Simulation summary

formula	symmetry	method	remark	result
film of orthorhombic Ag₂GeO₃(010) on TiO₂(101) (P4₂/mnm)	-	r2SCAN+rVV10 with HSE06 band edges	-	valence band offset of Ag₂GeO₃ with respect to TiO₂ 0.245 eV; conduction band offset of Ag₂GeO₃ with respect to TiO₂ -1.89 eV
rhombohedral RbPrSe₂(0001)/PuBr3-type DyCl₃(010) interface	-	r2SCAN+rVV10	-	work of separation 0.196 J m-2; shortest nearest-neighbor distance across the interface 3.35 Å; interfacial dipole -1.92 eV
P63/mmc InSe(0001) on Pm-3m BaSnO3(100)	-	r2SCAN+rVV10	-	work of separation 0.359 J m-2; shortest nearest-neighbor distance across the interface 3.07 Å; interfacial dipole -0.371 eV
InAs/In₀.₈₇₅Al₀.₁₂₅As₀.₅₆₂₅Sb₀.₄₃₇₅ heterojunction, coherently strained to (001)-oriented InAs	-	HSE06+SOC	-	conduction band offset of In₀.₈₇₅Al₀.₁₂₅As₀.₅₆₂₅Sb₀.₄₃₇₅ with respect to InAs 0.375 eV; valence band offset of InAs with respect to In₀.₈₇₅Al₀.₁₂₅As₀.₅₆₂₅Sb₀.₄₃₇₅ -0.399 eV; calculated band gap of InAs 0.300 eV; calculated band gap of In₀.₈₇₅Al₀.₁₂₅As₀.₅₆₂₅Sb₀.₄₃₇₅ 0.276 eV
P63mc BeO(11-20) on I23 Bi12SiO20(100)	-	r2SCAN+rVV10	-	work of separation 1.01 J m-2; shortest nearest-neighbor distance across the interface 1.64 Å; interfacial dipole 1.83 eV
B₂AsP	I4̄2d, no. 122	DFT-HSE06	-	p-type Fermi surface complexity factor calculated with the HSE06 hybrid functional 2.0; hole mass mh along the lowest-mass direction with the HSE06 hybrid functional 0.38 m0; mh* in the heaviest direction (HSE06) 0.39 m0; HSE06 minimum direct VB1–VB2 splitting near the VBM 0.01 eV; assured valence-band Fermi surface complexity factor Nv*K* from HSE06 2.0; assured DOS mass md* for holes from HSE06 0.61 m0
CoRe–a-Al₂O₃ interface	-	r2SCAN with HSE06 band edges	a learned potential made the glass; doubtful	ΦBp 3.94 eV
orthorhombic Cr₃C₂(001)/cubic GaP(100) stack	-	r2SCAN+rVV10 with HSE06 band edges	this method failed a lab check: a barrier's change between two metals on one substrate	ΦBn 1.69 eV; ΦBp 0.525 eV
Fm-3m Au(111) on F-43m CdSe(110)	-	r2SCAN+rVV10	-	shortest nearest-neighbor distance across the interface 2.62 Å; interfacial dipole 0.276 eV
cubic Rb₂O(110)/cubic BaSnO₃(110) interface, coincidence cell 3	-	r2SCAN+rVV10	-	work of separation 0.802 J m-2; shortest nearest-neighbor distance across the interface 2.43 Å; interfacial dipole -2.27 eV
tetragonal PtS(112)/anosovite-type Ta₃N₅(001) interface	-	r2SCAN+rVV10	-	work of separation 1.51 J m-2; shortest nearest-neighbor distance across the interface 2.12 Å; interfacial dipole 1.29 eV
Al with Ta in solid solution (600 K)	-	DFT-r2SCAN	-	ΔV per solute atom 1.89 Å³
tetragonal Sr₃SiO₅(100)/trigonal BaMg₂P₂(101̄1) interface	-	r2SCAN+rVV10	-	work of separation 1.11 J m-2; shortest nearest-neighbor distance across the interface 1.97 Å; interfacial dipole -2.26 eV
Ni₂B	I4/mcm, no. 140	DFT-r2SCAN	-	film strain on (001) diamond for the best lattice match with symmetry preserved 2.2 %; MCIA on diamond(001) (strain ≤ 2%) 127 Å²; misfit strain for the best simple symmetry-preserving match to diamond(001) 2.2 %; in-plane strain ε at the optimal simple epitaxial match with diamond(001) 2.2 %
I4/mmm Ba2PbO4(001) on I23 Bi12SiO20(100)	-	r2SCAN+rVV10	-	work of separation 0.980 J m-2; shortest nearest-neighbor distance across the interface 2.15 Å; interfacial dipole -2.04 eV
Hf3Y on amorphous HfO2	-	DFT-r2SCAN	a learned potential made the glass	work function of the metal surface exposed by separating the interface 3.15 eV; rigid work of separation 3.58 J m-2